Calculated properties

At the HSE06 level, the (1-11) surface of CuScW2O8 (space group P-1) (ending in O over O and O, from the bulk band edges) shows a conduction band minimum below the vacuum level of 4.49 eV.